crystal; case; method; remark; E_seg (vs. film center, < 0 favorable) [eV per Sm]
unsupported 6-cation-layer (100) slab cleaved from ferroelectric o-ZrO2 (Pca21); polarization axis c, 1×2 in-plane supercell, no surface passivation, 2 Zr replaced by Sm plus 1 O vacancy per 51 Å², substitution in the cation layer nearest the surface; one-shot HSE06 on r²SCAN+rVV10 orbitals and geometries; "the same calculation in r2SCAN+rVV10 missed its lab check; the doped film is only metastable; the doped film is only metastable with the dopants in the middle; includes a rearrangement of a face with the dopants in the middle"; -0.599
isolated slab of 6 cation layers cleaved from bulk rutile TiO2 (P42/mnm) along the (110) plane; 2×1 in-plane supercell, bare slab, 2 Sm replacing Ti plus 1 O vacancy in a 38 Å² cell, dopants in the topmost cation layer; one-shot HSE06 on r²SCAN+rVV10 orbitals and geometries; "the same calculation in r2SCAN+rVV10 missed its lab check; includes a lasting rearrangement of the host"; -0.320
a free-standing (001) film of 6 cation layers cut from polar orthorhombic (Pca21) Hf0.5Zr0.5O2; polar axis c, Hf and Zr in alternate planes, 1×2 cell, with 2 × (OH⁻ added on the positive face and H⁺ added on the negative face), doped with 2 Sm for Hf and 1 O vacancy per 53 Å² cell, dopants in the outermost cation layer at the polarization's negative face; r²SCAN+rVV10; "this method missed its lab check; includes a lasting rearrangement of the host; the doped film is only metastable with the dopants in the middle; includes a rearrangement of a face with the dopants in the middle"; -0.496
unsupported 6-cation-layer HfO2 (-111) slab cleaved from the monoclinic P21/c phase; clean surfaces, 2 Sm substituting for Hf and 1 O vacancy per 44 Å² cell, dopants in the subsurface (second) cation layer; LDA on r²SCAN+rVV10 geometries; "the same calculation in r2SCAN+rVV10 missed its lab check; includes a move of the O vacancy to the surface"; -0.585